Computed values

AgNi4In (P-6m2), at the lattice parameters of AgCu4In; PBE (remark: doubtful); density of states within about 0.2 eV of the Fermi level: 0.960 states/eV per atom
ditantalum silicide (I4/mcm); PBEsol; density of states within about 0.2 eV of the Fermi level: 0.553 states/eV per atom